Calculated properties

[rev-vdW-DF2//r2SCAN+rVV10] H2O2 adsorbed on Si(100)-(2×1), with one H on each dimer atom, coverage 0.85 per nm², intact (remark: not checked against measurements; at best metastable, as a reacted form is lower in r2SCAN+rVV10): ΔE_ads (negative means binding) = -0.27 eV
[rev-vdW-DF2] Hf(OiPr)4 adsorbed on bare Co(0001), molecular adsorbate, areal density 0.68 nm⁻² (remark: the same calculation in r2SCAN+rVV10 missed its lab check; counts from the monomer, though the vapour can be largely dimers): ΔE_ads (negative means binding) = -1.99 eV
[r2SCAN+rVV10] CH4 adsorbed on Mo(110), with half a layer of O in threefold hollows (2×1), coverage 0.89 per nm², intact (remark: not checked against measurements): ΔE_ads (negative means binding) = -0.21 eV
[HSE06-D3//r2SCAN+rVV10] SiH2I2-adsorbed hydroxylated m-ZrO2 (-111) surface, 4.5 bridging OH groups/nm², molecular adsorbate, areal density 0.75 nm⁻² (remark: not checked against measurements; at best metastable, as a reacted form is lower in r2SCAN+rVV10; a bond of the surface opens): ΔE_ads (negative means binding) = -2.51 eV
[rev-vdW-DF2//r2SCAN+rVV10] NH3 adsorbed on α-cristobalite SiO2(101) with 4.9 NH2 per nm², coverage 0.61 per nm², intact (remark: not checked against measurements; the surface is metastable, as it has a lower form): ΔE_ads (negative means binding) = -0.38 eV
[RPA@PBEsol//r2SCAN+rVV10] HF adsorbed on β-Si3N4(0001) with 6.0 F and 6.0 NH per nm², coverage 0.67 per nm², intact (remark: not checked against measurements): ΔE_ads (negative means binding) = -0.23 eV
[rev-vdW-DF2//r2SCAN+rVV10] hexafluorobutadiene adsorbed on hydroxylated wurtzite ZnO(10-10), with 3.0 terminal OH, 3.0 bridging OH and 3.0 H2O per nm², coverage 0.75 per nm², intact (remark: not checked against measurements; at best metastable, as a reacted form is lower in r2SCAN+rVV10): ΔE_ads (negative means binding) = -0.39 eV
[r2SCAN+rVV10] SiH3Cl adsorbed on the clean anatase TiO2(101) surface, molecular adsorbate, areal density 0.86 nm⁻² (remark: not checked against measurements; at best metastable, as a reacted form is lower in r2SCAN+rVV10): ΔE_ads (negative means binding) = -0.57 eV
[optB88-vdW//rev-vdW-DF2] CH3CH2NHCH3 adsorbed on the Rh (111) facet (remark: the same calculation in rev-vdW-DF2 missed its lab check): binding energy to the surface (negative if bound) = -1.49 eV, formation energy relative to CH4(g), NH3(g) and H2(g) = 0.94 eV
[HSE06-D3//r2SCAN+rVV10] ZnEt2 adsorbed on hydroxylated bixbyite Y2O3(111), with 3.1 bridging OH per nm², molecular adsorbate, areal density 0.52 nm⁻² (remark: not checked against measurements): ΔE_ads (negative means binding) = -1.58 eV
[r2SCAN+rVV10] hexafluoroacetylacetone (enol) adsorbed on bare α-MoO3(010), molecular adsorbate, areal density 0.77 nm⁻² (remark: not checked against measurements): ΔE_ads (negative means binding) = -0.47 eV
[rev-vdW-DF2] hexafluoroacetylacetone (enol) adsorbed on bare C54-TiSi2(001), molecular adsorbate, areal density 0.64 nm⁻² (remark: not checked against measurements; the thin slab distorts; the surface is metastable, as it has a lower form): ΔE_ads (negative means binding) = -3.06 eV
[optB88-vdW//rev-vdW-DF2] Al(CH3)3 adsorbed on Al/Ni-terminated NiAl(110) precovered with 1.2 acac per nm², 1.64 nm² cell, acac: acetylacetonate (remark: the same calculation in rev-vdW-DF2 missed its lab check on clean surfaces): binding energy to the surface (negative if bound) = -1.09 eV
[optB88-vdW//rev-vdW-DF2] HCl adsorbate on NbSi2(10-12), Si-terminated (remark: the same calculation in rev-vdW-DF2 missed its lab check): binding energy to the surface (negative if bound) = -0.27 eV
[RPBE//rev-vdW-DF2] SiF2(CH3)2 adsorbed on the W (110) facet (remark: the same calculation in rev-vdW-DF2 missed its lab check): binding energy to the surface (negative if bound) = 0.24 eV, ΔE_form (ref. CH4(g), SiH4(g), HF(g), H2(g)) = -1.63 eV
[r2SCAN+rVV10] AlMe2Cl adsorbed on 4H-SiC(000-1), with one H on each top C atom, molecular adsorbate, areal density 1.02 nm⁻² (remark: not checked against measurements; counts from the monomer, though the vapour can be largely dimers): ΔE_ads (negative means binding) = -0.44 eV
[vdW-DF2] atomic F adsorbed on TiN(111), with a full layer of O in the places of the next N, and H on one O in three, surface coverage 1.08 /nm² (remark: not checked against measurements; an idealized termination; a bond of the surface opens): ΔE_ads (negative means binding) = -4.97 eV, energy of adsorption from half an isolated F2 molecule = -4.06 eV
[RPBE-D3//r2SCAN+rVV10] XeF2 on the chlorinated (-111) surface of monoclinic HfO2, carrying 2.3 terminal and 6.9 bridging Cl per nm², molecular adsorbate, areal density 0.76 nm⁻² (remark: not checked against measurements; at best metastable, as a reacted form is lower in r2SCAN+rVV10): ΔE_ads (negative means binding) = -0.24 eV
[rev-vdW-DF2] acetic acid adsorbed on bare Pt(111), coverage 0.94 per nm², intact (remark: the same calculation in r2SCAN+rVV10 missed its lab check): ΔE_ads (negative means binding) = -0.68 eV
[r2SCAN+rVV10] Si2H6 on clean Si0.5Ge0.5(100)-p(2×2) with buckled dimers, molecular adsorbate, areal density 0.82 nm⁻² (remark: this method missed its lab check; one random arrangement of the alloy; at best metastable, as a reacted form is lower in r2SCAN+rVV10): ΔE_ads (negative means binding) = -0.63 eV
[rev-vdW-DF2] H2 on CH3-precovered Ru(0001) (6.9 CH3/nm²), lateral cell area: 1.02 nm² (remark: this method missed its lab check on clean surfaces): binding energy to the surface (negative if bound) = -0.40 eV
[optB88-vdW//rev-vdW-DF2] Mo(CO)6* on Si-terminated t-MoSi2(112) (remark: the same calculation in rev-vdW-DF2 missed its lab check; some starts fell apart, so it may be short-lived): binding energy to the surface (negative if bound) = -0.64 eV, formation energy relative to Mo(s), CH4(g), H2O(g) and H2(g) = 10.09 eV
[RPBE//rev-vdW-DF2] CH3N(CH3)CHO adsorbed on Cu(111) (remark: the same calculation in rev-vdW-DF2 missed its lab check): binding energy to the surface (negative if bound) = 0.22 eV, ΔE_form (ref. CH4(g), NH3(g), H2O(g), H2(g)) = 4.25 eV
[r2SCAN+rVV10 in VASP] acetylacetone (enol) adsorbed on bare β-Ga2O3(010), coverage 0.73 per nm², intact (remark: the surface is metastable, as it has a lower form; at best metastable, as a reacted form is lower in r2SCAN+rVV10; a bond of the surface opens): ΔE_ads (negative means binding) = -2.32 eV